First-principles data

We ran MACE-MPA-0 (machine-learned potential) on LaMnFe in Imma and found that its shear modulus (Hill average) is 17.21 GPa and its Young's modulus (Hill average) is 48.06 GPa.
When ScLuO₃ in P3m1 is calculated with SevenNet-l3i5+D3(BJ) (machine-learned potential) (remark: doubtful: the cell is unstable against strain in DFT), the shear modulus (Hill average) is 41.97 GPa, the Young's modulus (Hill average) is 116.1 GPa, the elastic constant C11 is 277.9 GPa, the elastic constant C12 is 169.5 GPa, the elastic constant C13 is 116.6 GPa and the elastic constant C33 is 185.9 GPa.
When Ta₆ZrSiC₄ in P6̄m2 is calculated with MACE-MPA-0 (machine-learned potential), the shear modulus (Hill average) is 75.30 GPa, the Young's modulus (Hill average) is 204.7 GPa, the elastic constant C11 is 386.0 GPa, the elastic constant C12 is 188.5 GPa, the elastic constant C13 is 171.8 GPa and the elastic constant C33 is 352.9 GPa.
We ran MACE-MPA-0 (machine-learned potential) on ScY₂AlO₆ in P6̄m2 and found that its shear modulus (Hill average) is 65.62 GPa, its Young's modulus (Hill average) is 171.8 GPa, its elastic constant C11 is 213.2 GPa, its elastic constant C12 is 112.7 GPa, its elastic constant C13 is 117.4 GPa and its elastic constant C33 is 227.2 GPa.
We ran DFT-PBEsol on Sn2TeS in P4/mmm (on the lattice of Pb2TeS) and found that its shear modulus (Hill average) is 25.91 GPa, its Young's modulus (Hill average) is 62.96 GPa, its elastic constant C11 is 71.77 GPa, its elastic constant C12 is 34.98 GPa, its elastic constant C13 is 4.11 GPa and its elastic constant C33 is 101.5 GPa.
When hcp Mg in P63/mmc (started as hcp) is calculated with EAM (force field), the shear modulus (Hill average) is 18.40 GPa, the Young's modulus (Hill average) is 47.29 GPa, the elastic constant C11 is 67.34 GPa, the elastic constant C12 is 26.53 GPa, the elastic constant C13 is 16.20 GPa and the elastic constant C33 is 77.25 GPa. Measurements on Mg (P63/mmc) find a shear modulus of 17.3 GPa (A3, 298 K), a Young's modulus of 45 GPa (hexagonal), a C11 of 58.6 GPa (single crystal), a C12 of 25 GPa (hcp, single crystal, 298 K), a C13 of 21 GPa (hcp, 298 K) and a C33 of 61.7 GPa (single crystal, 298 K, adiabatic, ultrasonic pulse).
We ran PET-OMAD-S (machine-learned potential) on LiCuI₂ in Pmn2₁ and found that its shear modulus (Hill average) is 8.84 GPa and its Young's modulus (Hill average) is 23.78 GPa.
When SrPbZr₂O₆ in Pmm2 is calculated with SevenNet-l3i5 (machine-learned potential), the shear modulus (Hill average) is 51.37 GPa, the Young's modulus (Hill average) is 134.6 GPa, the Poisson's ratio (Hill average) is 0.310, the longitudinal speed of sound in a polycrystal is 5.438 km/s, the transverse speed of sound in a polycrystal is 2.853 km/s and the elastic Debye temperature is 384.5 K.
When TaWCo₄ in F4̄3m is calculated with EAM (force field), the shear modulus (Hill average) is 76.87 GPa, the Young's modulus (Hill average) is 205.3 GPa, the elastic constant C11 is 289.1 GPa, the elastic constant C12 is 167.2 GPa, the elastic constant C44 is 89.81 GPa and the Poisson's ratio (Hill average) is 0.335.
We ran DFT-PBEsol on SrCaMn₂O₆ in Fm3̄m (remark: not the ground state) and found that its shear modulus (Hill average) is 110.3 GPa, its Young's modulus (Hill average) is 277.5 GPa, its elastic constant C11 is 334.8 GPa, its elastic constant C12 is 118.8 GPa, its elastic constant C44 is 111.9 GPa and its largest spin moment on one atom is 2.573 μB.
We ran SevenNet-l3i5 (machine-learned potential) on HfGeO4 in Cmmm and found that its shear modulus (Hill average) is 107.5 GPa, its Young's modulus (Hill average) is 275.6 GPa, its Poisson's ratio (Hill average) is 0.282, its longitudinal speed of sound in a polycrystal is 6.748 km/s, its transverse speed of sound in a polycrystal is 3.721 km/s and its elastic Debye temperature is 551.3 K.
When SnCSi in Cm is calculated with PET-OMat-S (machine-learned potential), the shear modulus (Hill average) is 55.27 GPa and the Young's modulus (Hill average) is 140.4 GPa.
We ran SevenNet-0+D3(BJ) (machine-learned potential) on MoSeTe in R3m and found that its shear modulus (Hill average) is 18.52 GPa, its Young's modulus (Hill average) is 49.76 GPa, its elastic constant C11 is 115.4 GPa, its elastic constant C12 is 68.00 GPa, its elastic constant C13 is 21.34 GPa and its elastic constant C33 is 65.72 GPa.
We ran DFT-r2SCAN on HgS in F4̄3m (in the HgSe lattice) and found that its shear modulus (Hill average) is 16.99 GPa, its Young's modulus (Hill average) is 42.79 GPa, its elastic constant C11 is 43.35 GPa, its elastic constant C12 is 22.71 GPa, its elastic constant C44 is 23.73 GPa and its Poisson's ratio (Hill average) is 0.259. In experiments on unstrained HgS (cubic, F-43m), the C44 is 26.4 GPa. In experiments on unstrained HgS (β, F-43m), the C11 is 81.3 GPa (300 K) and the C12 is 62.2 GPa (300 K).
When MgCuO₂ in P6̄m2 is calculated with SevenNet-l3i5 (machine-learned potential), the shear modulus (Hill average) is 24.08 GPa and the Young's modulus (Hill average) is 67.86 GPa.
When HgZnSSe in P3m1 is calculated with Stillinger-Weber (force field), the shear modulus (Hill average) is 28.29 GPa, the Young's modulus (Hill average) is 74.88 GPa, the elastic constant C11 is 109.7 GPa, the elastic constant C12 is 52.44 GPa, the elastic constant C13 is 48.57 GPa and the elastic constant C33 is 117.1 GPa.